Simulation summary

Task: estimate the r2SCAN+SOC result for Au substituting for Pt in SrPtGa3 [I4mm] (1 in 5) (remark: doubtful: it includes the strain energy of another functional's geometry).
Answer: substitutional energy 0.66 eV

Q: What does DFT (PBEsol) give for the (100) surface of LaIrSn3 [I4mm] (11.9 Å film)?
A: The average DOS within approximately ±0.2 eV of the Fermi level is 0.395 states/eV per atom.